Q: What does HSE06 give for orthorhombic RhGaCuO4 (Imma, No. 74)?
A: The computed energy gap is 1.61 eV.

Task: estimate the r²SCAN result for trigonal Cu2Ni2Co (P-3m1, No. 164).
Answer: computed energy gap 0.00 eV

Task: estimate the HSE06 result for monoclinic Cd2PbRb2Se4 (C2/m, No. 12).
Answer: computed energy gap 2.00 eV

Task: estimate the HSE06 result for La2ScPt7P3 (I-4m2).
Answer: computed energy gap 0.00 eV